| Crystal | System | Method | Remark | Result |
|---|---|---|---|---|
| amorphous In-Ga-Zn-O (In:Ga:Zn = 1:4:1) | O atom (bonded to 2 Ga at 1.85 to 1.88 Å), defect-free, quenched sample 7 | HSE06 on r²SCAN geometries | such values missed their lab check; a learned potential made the glass | oxygen-17 quadrupolar coupling C_Q 5.97 MHz |
| amorphous In-Ga-Zn-O (In:Ga:Zn = 10:1:1) | O atom (bonded to 2 In and 2 Zn; 2.64 Å from the defect) at an O vacancy (charge +2; the missing O was bonded to 2 In and 1 Zn; nearest metals Zn at 1.9 Å, In at 2.2 Å, In at 2.3 Å, In at 3.2 Å and In at 3.5 Å) | DFT-r2SCAN | such values missed their lab check; a learned potential made the glass | oxygen-17 quadrupolar coupling C_Q 3.13 MHz; asymmetry parameter η of the electric field gradient tensor 0.82 |
| amorphous In-Ga-Zn-O (In:Ga:Zn = 1:3:6) | O atom (bonded to 1 Ga and 2 Zn; 1.66 Å from the defect) at interstitial H (charge -1; as a hydroxyl; nearest metals Zn at 2.3 Å, Zn at 2.3 Å, Zn at 2.6 Å, Zn at 2.7 Å and In at 2.8 Å) | HSE06 on r²SCAN geometries | such values missed their lab check; a learned potential made the glass; metals trap two of the electrons, and in HSE06 such forms are almost never as stable as charge +1 | oxygen-17 quadrupolar coupling C_Q 4.84 MHz |
| amorphous In-Ga-Zn-O (In:Ga:Zn = 3:1:1) | O atom (bonded to 2 In and 2 Zn at 1.94 to 2.29 Å), defect-free, quenched sample 6 | HSE06 on r²SCAN geometries | such values missed their lab check; a learned potential made the glass | oxygen-17 quadrupolar coupling C_Q -1.86 MHz |